compound  symmetry  method  remark  result  experiment
Co<sub>2</sub>NiZnN  No. 123  PBEsol  -  C<sub>13</sub> 150.3 GPa; C<sub>33</sub> 385.2 GPa; C<sub>44</sub> 60.36 GPa; maximum local spin moment 0.542 μ_B; ν (Hill average) 0.328; longitudinal sound velocity v<sub>l</sub> (polycrystalline) 6.359 km s⁻¹  -
TlMgInCl<sub>6</sub>  No. 149  PBEsol  -  C<sub>13</sub> 14.79 GPa; C<sub>33</sub> 19.99 GPa; C<sub>44</sub> 8.55 GPa; ν (Hill average) 0.323; longitudinal sound velocity v<sub>l</sub> (polycrystalline) 2.977 km s⁻¹; transverse acoustic velocity v<sub>T</sub> in polycrystalline form 1.522 km s⁻¹  -
BaSr<sub>2</sub>Ga  No. 123  PBEsol  -  C<sub>13</sub> 9.52 GPa; C<sub>33</sub> 26.76 GPa; C<sub>44</sub> 10.82 GPa; unscreened plasma energy averaged over polarisation directions 2.838 eV; ab-plane unscreened plasma frequency 3.140 eV; c-axis unscreened plasma energy 2.109 eV  -
ordered GaP<sub>0.4</sub>As<sub>0.4</sub>Sb<sub>0.2</sub>  No. 119  r2SCAN  -  C<sub>13</sub> 50.87 GPa; C<sub>33</sub> 117.5 GPa; C<sub>44</sub> 57.72 GPa; ν (Hill average) 0.235; empirically predicted hardness H<sub>V</sub> 7.134 GPa; longitudinal sound velocity v<sub>l</sub> (polycrystalline) 5.245 km s⁻¹  -
CsCu<sub>3</sub>SSe  No. 156  HSE06  -  C<sub>13</sub> 10.13 GPa; C<sub>33</sub> 16.36 GPa; C<sub>44</sub> 10.05 GPa; ν (Hill average) 0.285; longitudinal sound velocity v<sub>l</sub> (polycrystalline) 2.377 km s⁻¹; transverse acoustic velocity v<sub>T</sub> in polycrystalline form 1.303 km s⁻¹  -
InAl<sub>5</sub>P<sub>6</sub>  No. 146  PBEsol  -  C<sub>13</sub> 44.38 GPa; C<sub>33</sub> 165.1 GPa; C<sub>44</sub> 34.03 GPa; ν (Hill average) 0.285; empirically predicted hardness H<sub>V</sub> 6.297 GPa; longitudinal sound velocity v<sub>l</sub> (polycrystalline) 6.982 km s⁻¹  -
Gd<sub>3</sub>NiAg<sub>2</sub>  No. 123  r2SCAN  -  C<sub>13</sub> 59.15 GPa; C<sub>33</sub> 97.65 GPa; C<sub>44</sub> 23.57 GPa; maximum local spin moment 7.432 μ_B; ν (Hill average) 0.353; longitudinal sound velocity v<sub>l</sub> (polycrystalline) 3.360 km s⁻¹  -
LiHg<sub>2</sub>GaTe<sub>4</sub>  No. 121  PBEsol  -  C<sub>13</sub> 29.39 GPa; C<sub>33</sub> 44.71 GPa; C<sub>44</sub> 18.96 GPa; ν (Hill average) 0.330; longitudinal sound velocity v<sub>l</sub> (polycrystalline) 2.841 km s⁻¹; transverse acoustic velocity v<sub>T</sub> in polycrystalline form 1.430 km s⁻¹  -
Ti2CN4  P-3m1  r2SCAN  -  C<sub>13</sub> 133.8 GPa; C<sub>33</sub> 390.0 GPa; C<sub>44</sub> 12.07 GPa; ν (Hill average) 0.427; longitudinal sound velocity v<sub>l</sub> (polycrystalline) 7.811 km s⁻¹; transverse acoustic velocity v<sub>T</sub> in polycrystalline form 2.784 km s⁻¹  -
MgIn<sub>2</sub>SnN<sub>4</sub>  No. 121  HSE06  -  C<sub>13</sub> 118.9 GPa; C<sub>33</sub> 184.5 GPa; C<sub>44</sub> 97.15 GPa; ν (Hill average) 0.305; longitudinal sound velocity v<sub>l</sub> (polycrystalline) 6.065 km s⁻¹; transverse acoustic velocity v<sub>T</sub> in polycrystalline form 3.214 km s⁻¹  -
MgZrNi<sub>2</sub>  No. 123  HSE06  -  C<sub>13</sub> 53.37 GPa; C<sub>33</sub> 136.3 GPa; C<sub>44</sub> 39.48 GPa; ν (Hill average) 0.291; longitudinal sound velocity v<sub>l</sub> (polycrystalline) 4.935 km s⁻¹; transverse acoustic velocity v<sub>T</sub> in polycrystalline form 2.680 km s⁻¹  -
hexagonal close-packed rhodium  -  PBEsol  -  C<sub>13</sub> 200.0 GPa; C<sub>33</sub> 508.5 GPa; C<sub>44</sub> 85.41 GPa; ν (Hill average) 0.321; longitudinal sound velocity v<sub>l</sub> (polycrystalline) 6.016 km s⁻¹; transverse acoustic velocity v<sub>T</sub> in polycrystalline form 3.090 km s⁻¹  Rh (Fm-3m): longitudinal speed of sound = 6190 m/s, transverse speed of sound = 3465 m/s (polycrystal, 293 K); Rh (fcc, Fm-3m): Poisson's ratio = 0.26 (298 K, annealed)
Sr<sub>2</sub>IrH<sub>5</sub>  No. 107  PBEsol  -  C<sub>13</sub> 24.91 GPa; C<sub>33</sub> 93.89 GPa; C<sub>44</sub> 26.69 GPa; ν (Hill average) 0.239; longitudinal sound velocity v<sub>l</sub> (polycrystalline) 3.866 km s⁻¹; transverse acoustic velocity v<sub>T</sub> in polycrystalline form 2.263 km s⁻¹  -
CaNiSi2  R-3m  HSE06  -  C<sub>13</sub> 39.08 GPa; C<sub>33</sub> 113.9 GPa; C<sub>44</sub> 48.52 GPa; ν (Hill average) 0.257; longitudinal sound velocity v<sub>l</sub> (polycrystalline) 6.561 km s⁻¹; transverse acoustic velocity v<sub>T</sub> in polycrystalline form 3.752 km s⁻¹  -
ordered PbCdS<sub>1.5</sub>Se<sub>0.5</sub>  No. 166  PBEsol  -  C<sub>13</sub> 52.57 GPa; C<sub>33</sub> 100.0 GPa; C<sub>44</sub> 36.53 GPa; ν (Hill average) 0.311; longitudinal sound velocity v<sub>l</sub> (polycrystalline) 3.844 km s⁻¹; transverse acoustic velocity v<sub>T</sub> in polycrystalline form 2.011 km s⁻¹  -
HgCd<sub>2</sub>Zn<sub>3</sub>Te<sub>6</sub>  No. 156  HISS+SOC  -  C<sub>13</sub> 29.20 GPa; C<sub>33</sub> 87.85 GPa; C<sub>44</sub> 17.62 GPa; ν (Hill average) 0.311; longitudinal sound velocity v<sub>l</sub> (polycrystalline) 3.480 km s⁻¹; transverse acoustic velocity v<sub>T</sub> in polycrystalline form 1.822 km s⁻¹  -
Ba<sub>4</sub>N<sub>2</sub>HCl  No. 166  HSE06  -  C<sub>13</sub> 21.84 GPa; C<sub>33</sub> 65.22 GPa; C<sub>44</sub> 19.15 GPa; ν (Hill average) 0.280; longitudinal sound velocity v<sub>l</sub> (polycrystalline) 3.635 km s⁻¹; transverse acoustic velocity v<sub>T</sub> in polycrystalline form 2.011 km s⁻¹  -
ordered Zn<sub>0.2</sub>Cd<sub>0.8</sub>S<sub>0.8</sub>Te<sub>0.2</sub>  No. 82  HSE06  -  C<sub>13</sub> 48.73 GPa; C<sub>33</sub> 72.64 GPa; C<sub>44</sub> 28.25 GPa; ν (Hill average) 0.342; longitudinal sound velocity v<sub>l</sub> (polycrystalline) 4.105 km s⁻¹; transverse acoustic velocity v<sub>T</sub> in polycrystalline form 2.011 km s⁻¹  -
Ba<sub>2</sub>AgAs  No. 166  LDA  -  C<sub>13</sub> 22.88 GPa; C<sub>33</sub> 28.39 GPa; C<sub>44</sub> 20.74 GPa; ν (Hill average) 0.295; longitudinal sound velocity v<sub>l</sub> (polycrystalline) 2.905 km s⁻¹; transverse acoustic velocity v<sub>T</sub> in polycrystalline form 1.566 km s⁻¹  -
CdY<sub>2</sub>Ag  No. 123  PBEsol  -  C<sub>13</sub> 59.96 GPa; C<sub>33</sub> 82.42 GPa; C<sub>44</sub> 40.30 GPa; ν (Hill average) 0.332; longitudinal sound velocity v<sub>l</sub> (polycrystalline) 3.884 km s⁻¹; transverse acoustic velocity v<sub>T</sub> in polycrystalline form 1.950 km s⁻¹  -
W2IrRh  P4/mmm  HSEsol  -  C<sub>13</sub> 236.8 GPa; C<sub>33</sub> 643.3 GPa; C<sub>44</sub> 251.4 GPa; ν (Hill average) 0.260; longitudinal sound velocity v<sub>l</sub> (polycrystalline) 5.837 km s⁻¹; transverse acoustic velocity v<sub>T</sub> in polycrystalline form 3.325 km s⁻¹  -
RaPbSe2  R-3m, #166  SOGGA  -  C<sub>13</sub> 38.42 GPa; C<sub>33</sub> 64.82 GPa; C<sub>44</sub> 37.53 GPa; ν (Hill average) 0.291; longitudinal sound velocity v<sub>l</sub> (polycrystalline) 3.169 km s⁻¹; transverse acoustic velocity v<sub>T</sub> in polycrystalline form 1.720 km s⁻¹  -
MgTlSbCl<sub>6</sub>  No. 149  rVV10+SOC  doubtful: it relaxed to a cell whose proportions differ from the given one's by over 8%  C<sub>13</sub> 16.37 GPa; C<sub>33</sub> 18.10 GPa; C<sub>44</sub> 9.31 GPa; ν (Hill average) 0.362; longitudinal sound velocity v<sub>l</sub> (polycrystalline) 2.919 km s⁻¹; transverse acoustic velocity v<sub>T</sub> in polycrystalline form 1.357 km s⁻¹  -
LuSi<sub>2</sub>NbO<sub>8</sub>  No. 119  PBEsol  -  C<sub>13</sub> 138.4 GPa; C<sub>33</sub> 473.6 GPa; C<sub>44</sub> 95.43 GPa; ν (Hill average) 0.299; longitudinal sound velocity v<sub>l</sub> (polycrystalline) 7.759 km s⁻¹; transverse acoustic velocity v<sub>T</sub> in polycrystalline form 4.157 km s⁻¹  -
ZrTa  No. 129  HSE03  -  C<sub>13</sub> 96.28 GPa; C<sub>33</sub> 159.9 GPa; C<sub>44</sub> 58.78 GPa; ν (Hill average) 0.314; longitudinal sound velocity v<sub>l</sub> (polycrystalline) 4.201 km s⁻¹; transverse acoustic velocity v<sub>T</sub> in polycrystalline form 2.189 km s⁻¹  -
LaPdGaZn  R3m  PBEsol  -  C<sub>13</sub> 55.32 GPa; C<sub>33</sub> 99.38 GPa; C<sub>44</sub> 29.47 GPa; unscreened plasma energy averaged over polarisation directions 4.671 eV; ab-plane unscreened plasma frequency 5.208 eV; c-axis unscreened plasma energy 3.347 eV  -
Rb<sub>4</sub>MgP<sub>2</sub>  No. 166  PBEsol  -  C<sub>13</sub> 7.23 GPa; C<sub>33</sub> 34.51 GPa; C<sub>44</sub> 4.64 GPa; ν (Hill average) 0.303; longitudinal sound velocity v<sub>l</sub> (polycrystalline) 3.064 km s⁻¹; transverse acoustic velocity v<sub>T</sub> in polycrystalline form 1.628 km s⁻¹  -
Li<sub>4</sub>ZnAs<sub>2</sub>  No. 166  PBEsol  -  C<sub>13</sub> 9.41 GPa; C<sub>33</sub> 87.47 GPa; C<sub>44</sub> 2.77 GPa; ν (Hill average) 0.319  -
Cs2AlF5  P4/mmm  PBEsol  -  C<sub>13</sub> 19.23 GPa; C<sub>33</sub> 81.64 GPa; C<sub>44</sub> 17.48 GPa; ν (Hill average) 0.260; longitudinal sound velocity v<sub>l</sub> (polycrystalline) 3.570 km s⁻¹; transverse acoustic velocity v<sub>T</sub> in polycrystalline form 2.034 km s⁻¹  -
La<sub>2</sub>PdCu  No. 123  optB88-vdW  -  C<sub>13</sub> 50.13 GPa; C<sub>33</sub> 83.73 GPa; C<sub>44</sub> 13.76 GPa; ν (Hill average) 0.382; longitudinal sound velocity v<sub>l</sub> (polycrystalline) 3.375 km s⁻¹; transverse acoustic velocity v<sub>T</sub> in polycrystalline form 1.478 km s⁻¹  -
RbYIn<sub>2</sub>Cl<sub>6</sub>  No. 146  PBEsol  -  C<sub>13</sub> 11.26 GPa; C<sub>33</sub> 12.00 GPa; C<sub>44</sub> 5.25 GPa; ν (Hill average) 0.404; longitudinal sound velocity v<sub>l</sub> (polycrystalline) 2.419 km s⁻¹; transverse acoustic velocity v<sub>T</sub> in polycrystalline form 0.970 km s⁻¹  -
MgGeSe<sub>2</sub>  No. 164  optB88-vdW  -  C<sub>13</sub> 32.92 GPa; C<sub>33</sub> 113.2 GPa; C<sub>44</sub> 38.18 GPa; ν (Hill average) 0.249; longitudinal sound velocity v<sub>l</sub> (polycrystalline) 4.692 km s⁻¹; transverse acoustic velocity v<sub>T</sub> in polycrystalline form 2.714 km s⁻¹  -